Simulation summary

compound, space group, case, theory, remark, result, experiment
MgCdGa4O8, No. 216, "neutral cadmium-on-gallium antisite (Cd_Ga), supercell size: 28 atoms", GGA-PBEsol, "doubtful: the moment doesn't fit the electron count, so bands are partly filled on this k-mesh", calculated largest eigenvalue gap in the neighborhood of the Fermi level 1.709 eV; calculated energy separation between the highest filled and lowest empty states 0.000 eV, -
Li8I7Br, I4/mmm, far pair, HSE06@PBE, -, calculated largest eigenvalue gap in the neighborhood of the Fermi level 5.029 eV; calculated energy separation between the highest filled and lowest empty states 5.029 eV, -
zinc blende ZnO, -, -, PBE0@PBE, -, calculated largest eigenvalue gap in the neighborhood of the Fermi level 3.087 eV; calculated energy separation between the highest filled and lowest empty states 3.087 eV, band gap = 3.27 eV (zinc blende)
A-type Y2O3, -, "nitrogen substitutional on oxygen (N_O) (6-fold site), 11.1% N substitution", HSE, -, calculated largest eigenvalue gap in the neighborhood of the Fermi level 2.428 eV; calculated energy separation between the highest filled and lowest empty states 1.752 eV; net spin magnetization integrated over the cell 1 μB; maximum site-projected spin moment 0.553 μB, undoped Y2O3 (Ia-3): band gap = 5.6 eV (approximate)
Sc2GaAlS6, R3, "neutral S vacancy (site 2 of 2), 30-atom cell", HSE, -, calculated largest eigenvalue gap in the neighborhood of the Fermi level 2.195 eV; calculated energy separation between the highest filled and lowest empty states 2.195 eV, -
ScAlO3, R32, "neutral Al vacancy, 40-atom cell", B3LYP, -, calculated largest eigenvalue gap in the neighborhood of the Fermi level 4.479 eV; calculated energy separation between the highest filled and lowest empty states 1.412 eV; net spin magnetization integrated over the cell 3 μB; maximum site-projected spin moment 0.639 μB, -
SnSiO4, No. 65, "gallium substitutional on tin (Ga_Sn), site fraction 1/4", r²SCAN, -, calculated largest eigenvalue gap in the neighborhood of the Fermi level 3.378 eV; calculated energy separation between the highest filled and lowest empty states 0.000 eV, -
GaAl2As3, No. 119, "sulfur substitutional on arsenic (S_As) (next to 2 Al and 2 Ga), 16.7% S substitution", GGA-PBE, -, calculated largest eigenvalue gap in the neighborhood of the Fermi level 0.875 eV; calculated energy separation between the highest filled and lowest empty states 0.000 eV, -
2H-WS2, -, -, HSE, -, calculated largest eigenvalue gap in the neighborhood of the Fermi level 1.593 eV; calculated energy separation between the highest filled and lowest empty states 1.593 eV, "band gap = 1.3 eV (single crystal, p-type)"
Mo3SSe4Te, Cm, "P substituting for Se (site 1 of 4), 1 in 12", HSE, -, calculated largest eigenvalue gap in the neighborhood of the Fermi level 0.698 eV; calculated energy separation between the highest filled and lowest empty states 0.000 eV, -
ScSbO4, No. 65, "yttrium substitutional on scandium (Y_Sc), site fraction 1/4", GGA-PBE, -, calculated largest eigenvalue gap in the neighborhood of the Fermi level 1.372 eV; calculated energy separation between the highest filled and lowest empty states 1.372 eV, -
GaAl7N8, No. 65, -, r²SCAN, -, calculated largest eigenvalue gap in the neighborhood of the Fermi level 4.168 eV; calculated energy separation between the highest filled and lowest empty states 4.168 eV, -
GeBiInTe4, -, "lead substitutional on bismuth (Pb_Bi) in a sheet, at an equibiaxial in-plane strain of +1%, 1 of every 4 replaced", GGA-PBE, -, calculated largest eigenvalue gap in the neighborhood of the Fermi level 0.450 eV; calculated energy separation between the highest filled and lowest empty states 0.000 eV, -
NaS, No. 157, -, vdW-DF-cx, -, calculated largest eigenvalue gap in the neighborhood of the Fermi level 0.840 eV; calculated energy separation between the highest filled and lowest empty states 0.840 eV, -
W4SeTe7, Pm, "Cr substituting for W (site 3 of 4), 25% Cr", rev-vdW-DF2, doubtful, calculated largest eigenvalue gap in the neighborhood of the Fermi level 0.295 eV; calculated energy separation between the highest filled and lowest empty states 0.295 eV, -
Sc4AlN5, C2/m, -, HSE, -, calculated largest eigenvalue gap in the neighborhood of the Fermi level 1.261 eV; calculated energy separation between the highest filled and lowest empty states 1.261 eV, -